Q: What does PBEsol give for the band of the antisymmetric N-H stretch of NH2 bonded to Si (4 modes per cell) at the reacting site after the step N-H* + HfCl4 → N-HfCl3* + HCl on low-cristobalite SiO2(101) (NH2 coverage: 4.9 nm⁻²) (slab model with a cell area of 1.6 nm²) (remark: not checked against measurements; one of several forms of this termination; the product may have lower forms)?
A: The IR band intensity per simulation cell (electric field along the surface normal) is 21 km/mol.

Task: estimate the rev-vdW-DF2 result for the band of the bend of SiH bonded to Ge and two Si (mixed with the motion of the slab's own bonds; the lower in wavenumber of 2 such; one mode per cell) at the reacting site after the step SiH2* → SiH* + H* (bridging neighbouring atoms of two dimers in one row (Si and Ge)) on slab of Si(001) with an otherwise unterminated 2×1 surface (slab model with a cell area of 2.4 nm²) (remark: not checked against measurements; the product may have lower forms).
Answer: IR band intensity per simulation cell (electric field along the surface normal) 0.0 km/mol